Simulation summary

| Compound | Symmetry | Case | Method | Remark | Result |
|---|---|---|---|---|---|
| intermetallic MgV₅Ru₆ | - | (001)-oriented film, about 13 Å thick ({110} on the underlying cubic axes), with Ni for the outermost Ru | HSE06 hybrid DFT | - | net magnetization 0.45 μB/atom |
| Y2BiTe | R-3m | (11-20) surface, 4.4 Å film | r²SCAN+D3(BJ)-ATM+SOC | - | computed bandgap energy 0.00 eV |
| rhombohedral gold tin antimonide Au₂SnSb | R3m | (11-20) face, 10.3 Å film | GGA-PBEsol | - | E_surf 0.50 J/m² |
| triclinic CdGe₂O₅ | P-1 | substitutional Au on the Cd site, 1 in 4 | GW (G0W0 from r²SCAN) | - | computed largest Eg near the Fermi energy 2.628 eV; computed HOMO-LUMO energy gap ΔEHL 2.628 eV |
| tetragonal La₂Mn₂O₃Se₂ | I4/mmm | (100) face, 4.0 Å film | r2SCAN meta-GGA | not the ground state | net magnetization 1.11 μB/atom |
| orthorhombic yttrium vanadium oxide YVO₃ | Pnma | (001) face, 7.8 Å film | PET-OMat-S (machine-learned potential) | - | E_surf 1.40 J/m² |
| Pt3Ni2Au | P4/mmm | (110) surface, 7.7 Å film | DFT-LDA | - | electronic density of states near the Fermi level (within about 0.2 eV) 1.508 states/eV per atom; spin polarization near the Fermi level -49.21 %; largest on-site spin moment 0.761 μ_B |
| Al3Ga2NP4 | P1 | - | HSE06 hybrid DFT | - | enthalpy of formation -0.68 eV per atom |